Calculated properties

vdW-DF2 run on Ni₃Co (No. 123), (110) slab, 6.9 Å slab finished: electronic density of states near the Fermi level (within about 0.2 eV) = 1.400 states/eV per atom, spin polarization near the Fermi level = -75.36 %, maximum spin magnetic moment on a single atom = 1.870 Bohr magnetons
WC run on B3 ZnO, substitutional nickel impurity at the zinc site (Ni_Zn), 1 in every 27 substituted finished: calculated electronic gap between occupied and empty levels = 0.000 eV
r2SCAN run on NbZr₃O (No. 166), substitutional fluorine impurity at the oxygen site (F_O), 1 in every 7 substituted finished: substitution energy = 2.32 eV
PBEsol run on Sc₆BSe₅ (No. 12), neutral selenium vacancy (V_Se) (site 1 of 3), vs. pure elements, 36 atoms/cell finished: formation energy = 3.95 eV
PBEsol run on Lu₂Si₂O₇ (No. 14), (010) slab, 15.9 Å slab finished: surface formation energy = 1.12 J/m²
HSE06+D3(BJ) run on Cu₂Sb₂S₅ (No. 12), isolated sheet, 2-layer stack finished: workfunction = 6.29 eV
PBEsol run on Y5SnTe4 (I4/m), neutral Y-on-Te antisite, 30-atom cell, from the pure elements finished: formation energy = 5.16 eV
rVV10 run on Ni₂PTe₂ (No. 194), isolated sheet, 3-layer stack (remark: doubtful) finished: workfunction = 4.59 eV
r2SCAN run on Au₄Pd₄Hf (No. 139), (001) slab, 3.9 Å slab finished: calculated electronic band gap = 0.00 eV
PET-OMat-S (machine-learned potential) run on AuSr₂N (No. 160) finished: elastic stiffness c44 = 23.95 GPa, Voigt-Reuss-Hill Poisson ratio ν_VRH = 0.270, polycrystalline longitudinal sound velocity = 3.369 km s⁻¹, S-wave velocity of the polycrystalline material = 1.893 km s⁻¹, elastic Debye temperature θD = 215.0 K
r2SCAN+rVV10 run on beta-MoGe2 (I4/mmm), Cd substituting for Mo, 1 in 9 finished: electronic density of states near the Fermi level (within about 0.4 eV) = 0.248 states/eV per atom
MVS run on InAl3P2As2 (Amm2), neutral As vacancy (next to 4 Al), 32-atom cell finished: calculated widest DOS gap near the Fermi level EF = 0.630 eV, calculated electronic gap between occupied and empty levels = 0.256 eV
PBEsol run on NiNbSi (No. 62) finished: E_form = -0.80 eV per atom
r2SCAN run on RhLiK₂H₆ (No. 225) finished: bulk modulus K = 34 GPa
AM05 run on NiPtO3 (R-3) (remark: not the ground state) finished: magnetic moment = 0.40 μB per atom
r2SCAN run on In₂ZnTi₉ (No. 123), neutral zinc-on-titanium antisite defect (Zn_Ti) (site 2 of 4), periodic cell with 24 atoms finished: electronic density of states near the Fermi level (within about 0.4 eV) = 1.177 states/eV per atom